Calculated properties

According to PBEsol, Zr2O(001) (P42/mnm, tetragonal) (film thickness 6.5 Å) has a calculated band gap of 0.0 eV.
At the GAM level, a Sn dopant on a Ga site (Sn_Ga) in Heusler GaMnCo2 (Fm-3m, cubic) (substitution level 1/8) shows a density of states within about 0.4 eV of the Fermi level of 0.865 states/eV per atom, a spin polarisation near the Fermi level of -19.81 %, a net spin moment of the cell of 39.49 μB and a largest spin moment on one atom of 3.183 μB.
At the r²SCAN level, a Mo dopant on a Sn site (Mo_Sn) in SnAu5 (R32, rhombohedral) (substitution level 1/4) shows a density of states within about 0.4 eV of the Fermi level of 0.411 states/eV per atom.
According to HSEsol, the (111) surface of Ca2Rh (Fm-3m) (11.8 Å film) has a density of states within about 0.2 eV of the Fermi level of 0.698 states/eV per atom.
At the MACE-MPA-0 (machine-learned potential) level, a neutral O interstitial (O_i) in Pd4La3 (R-3, rhombohedral) (supercell of 28 atoms, under palladium-rich conditions) shows a formation energy of -3.6 eV.
At the WC level, TaTi2C2N(10-10) (P-3m1, trigonal) (film thickness 5.3 Å) shows a density of states within about 0.2 eV of the Fermi level of 0.516 states/eV per atom.
At the LDA level, CuIrS2 (P21/m) shows a volume of 17 Å³/atom.
At the PBEsol level, W2ReO9 (Cmmm) shows a density of states within about 0.4 eV of the Fermi level of 0.156 states/eV per atom.
According to PET-OMat-S (machine-learned potential), Ni3Pt2Co2 (I4/mmm, tetragonal) has a formation energy of 0.0 eV/atom.
According to r2SCAN+SOC, an Ag dopant on a Si site (Ag_Si) in C54 titanium disilicide (substitution level 1/24) has a density of states within about 0.4 eV of the Fermi level of 0.410 states/eV per atom.
According to r²SCAN, Hf2CSb (R-3m, rhombohedral) has a volume of 18 Å³/atom.
According to r2SCAN+SOC, a Pt dopant on a Ni site (Pt_Ni) in NiTi3 (Imm2, orthorhombic) (substitution level 1/9) has a density of states within about 0.4 eV of the Fermi level of 1.097 states/eV per atom.
At the N12 level, W4VSi10 (Fmmm, orthorhombic) shows a density of states within about 0.4 eV of the Fermi level of 0.238 states/eV per atom.
At the r²SCAN level, an In dopant on a Pd site (In_Pd) in Sn3Ag5Au3Pd (P3m1, trigonal) (substitution level 1/4) shows a density of states within about 0.4 eV of the Fermi level of 0.324 states/eV per atom.
According to PBEsol, the (11-20) surface of KAsF6 (R-3m) (3.7 Å film) has an ionization potential of 9.3 eV.
According to HSE06, Al5Pd2Zr(100) (I4/mmm, tetragonal) (film thickness 8.2 Å) has a work function of 4.6 eV.